Computed values

r²SCAN run on TiHfO4 [C2/c], (001) surface finished: molecular adsorption energy of H2O with the functional used = -0.81 eV